{"formula": "bare Si(100), with buckled dimers (p(2×2))", "case": "surface Si atom (bonded to 3 Si, and to S of the adsorbate; 0.2 Å below the adsorbate-free surface's top heavy atom) beside reacted H2S (split into SH (on Si) and H (on Si)), coverage 0.85 per nm²", "xc": "HSE06 ΔSCF on r²SCAN+rVV10 geometries", "remark": "its lab check passed, but had no case like this; other products may be lower", "binding energy Eb of the silicon 2p3/2 level with respect to the vacuum level of the surface without adsorbates (calibrated to one measured line) [eV]": 104.59, "Si 2p3/2 core-level shift with respect to the substrate line [eV]": 0.30}
{"formula": "amorphous SiO2 with 4.1 OH per nm²", "case": "surface Si atom (bonded to 4 O, and to N of the adsorbate; 1.5 Å below the adsorbate-free surface's top heavy atom) beside intact adsorbed Al(NMe2)3, coverage 0.69 per nm²", "xc": "r²SCAN ΔSCF on r²SCAN+rVV10 geometries", "remark": "its lab check passed, but had no case like this; one small patch, and a learned potential made the glass; the surface is metastable, as it has a lower form; at best metastable, as a reacted form is lower", "binding energy Eb of the silicon 2p3/2 level with respect to the vacuum level of the surface without adsorbates (calibrated to one measured line) [eV]": 108.66, "Si 2p3/2 core-level shift with respect to the substrate line [eV]": -0.20, "Si 2p3/2 BE shift from the substrate line (initial-state part only) [eV]": 0.11, "final-state component of the Si 2p3/2 CLS (referenced to the substrate line) [eV]": -0.31}
{"formula": "H/Si₀.₅Ge₀.₅(100)-(2×1) with two H per dimer, one on each atom", "case": "surface Si atom (bonded to H and 2 Ge, and to F of the adsorbate; 0.1 Å above the adsorbate-free surface's top heavy atom) beside reacted XeF2 (split into Xe (with no bond to the surface), F (on Si) and F (on Ge)), adsorbed at a surface density of 0.82 × 10¹⁴ per cm²", "xc": "HSE06 ΔSCF on r²SCAN+rVV10 geometries", "remark": "its lab check passed, but had no case like this; one random arrangement of the alloy; other products may be lower", "binding energy Eb of the silicon 2p3/2 level with respect to the vacuum level of the surface without adsorbates (calibrated to one measured line) [eV]": 105.37, "Si 2p3/2 core-level shift with respect to the substrate line [eV]": 1.37}
{"formula": "bare NiSi (010) substrate (Pnma axes, b < a, c)", "case": "surface Si atom (bonded to 4 Ni and Si, and to N of the adsorbate; level with the adsorbate-free surface's top heavy atom) beside intact adsorbed N2O, adsorbed at a surface density of 0.89 × 10¹⁴ per cm²", "xc": "PBEsol ΔSCF on r²SCAN+rVV10 geometries", "remark": "its lab check passed, but had no case like this; the thin slab distorts; the surface is metastable, as it has a lower form; at best metastable, as a reacted form is lower; a bond of the surface opens", "Si 2p3/2 BE (vs. EF, one-point calibration to experiment) [eV]": 99.74, "Si 2p3/2 core-level shift with respect to the substrate line [eV]": -0.02}
{"formula": "clean Si-Co-Si trilayer-terminated CoSi₂(111)", "case": "surface Si atom (bonded to 3 Co, and to O of the adsorbate; level with the adsorbate-free surface's top heavy atom) beside intact adsorbed NO, adsorbed at a surface density of 0.91 × 10¹⁴ per cm²", "xc": "RPBE ΔSCF on r²SCAN+rVV10 geometries", "remark": "its lab check passed, but had no case like this", "Si 2p3/2 BE (vs. EF, one-point calibration to experiment) [eV]": 99.56, "Si 2p3/2 core-level shift with respect to the substrate line [eV]": 0.06}
{"formula": "bare C54-TiSi2(001)", "case": "surface Si atom (bonded to 3 Si and 4 Ti, and to O of the adsorbate; level with the adsorbate-free surface's top heavy atom) beside intact adsorbed acetic acid, coverage 0.64 per nm²", "xc": "RPBE ΔSCF on r²SCAN+rVV10 geometries", "remark": "its lab check passed, but had no case like this; the thin slab distorts; the surface is metastable, as it has a lower form", "Si 2p3/2 BE (vs. EF, one-point calibration to experiment) [eV]": 99.85, "Si 2p3/2 core-level shift with respect to the substrate line [eV]": 0.78}
{"formula": "InGaZnO₄ (amorphous, bare surface)", "case": "Si atom (bonded to 3 H and N; Si-N 1.78 Å) of intact adsorbed trisilylamine, adsorbed at a surface density of 0.86 × 10¹⁴ per cm²", "xc": "HSE06 ΔSCF on r²SCAN+rVV10 geometries", "remark": "its lab check passed, but had no case like this; one small patch, and a learned potential made the glass; at best metastable, as a reacted form is lower", "binding energy Eb of the silicon 2p3/2 level with respect to the vacuum level of the surface without adsorbates (calibrated to one measured line) [eV]": 106.68}
{"formula": "clean β-Si₃N₄(0001) slab", "case": "Si atom (bonded to 3 C and N) of intact adsorbed SiMe3(NMe2), adsorbed at a surface density of 0.67 × 10¹⁴ per cm²", "xc": "PBEsol ΔSCF on r²SCAN+rVV10 geometries", "remark": "its lab check passed, but had no case like this; the surface is metastable, as it has a lower form; at best metastable, as a reacted form is lower", "binding energy Eb of the silicon 2p3/2 level with respect to the vacuum level of the surface without adsorbates (calibrated to one measured line) [eV]": 106.97, "Si 2p3/2 core-level shift with respect to the substrate line [eV]": 0.24}
{"formula": "bare Ir(111) surface", "case": "Si atom (in C3H9Si; bonded to 3 C, and to Ir of the surface) of reacted SiHMe3 (split into C3H9Si (on Ir) and H (on Ir)), adsorbed at a surface density of 0.98 × 10¹⁴ per cm²", "xc": "r²SCAN ΔSCF on r²SCAN+rVV10 geometries", "remark": "its lab check passed, but had no case like this; other products may be lower", "Si 2p3/2 BE (vs. EF, one-point calibration to experiment) [eV]": 98.97}
{"formula": "bare Rh(111)", "case": "Si atom (in C2H6ClSi; bonded to 2 C and Cl, and to Rh of the surface) of reacted SiMe2Cl2 (split into C2H6ClSi (on Rh) and Cl (on Rh)), coverage 1.01 per nm²", "xc": "RPBE ΔSCF on r²SCAN+rVV10 geometries", "remark": "its lab check passed, but had no case like this; other products may be lower", "Si 2p3/2 BE (vs. EF, one-point calibration to experiment) [eV]": 99.97}
{"formula": "bare, unpassivated (0001) surface of the α polymorph of Al₂O₃", "case": "Si atom (in CH3Cl2Si; bonded to C and 2 Cl, and to O of the surface) of reacted SiMeCl3 (split into CH3Cl2Si (on Al and O) and Cl (on Al)), adsorbed at a surface density of 0.73 × 10¹⁴ per cm²", "xc": "PBEsol ΔSCF on r²SCAN+rVV10 geometries", "remark": "its lab check passed, but had no case like this; other products may be lower", "binding energy Eb of the silicon 2p3/2 level with respect to the vacuum level of the surface without adsorbates (calibrated to one measured line) [eV]": 107.90}
{"formula": "bare W(110) surface", "case": "Si atom (in C3H9Si; bonded to 3 C, and to 3 W of the surface) of the adsorbed product of the step SiMe3(NMe2) → SiMe3* + NMe2*, adsorbed at a surface density of 0.88 × 10¹⁴ per cm²", "xc": "RPBE ΔSCF on r²SCAN+rVV10 geometries", "remark": "its lab check passed, but had no case like this; the product may have lower forms", "Si 2p3/2 BE (vs. EF, one-point calibration to experiment) [eV]": 99.94}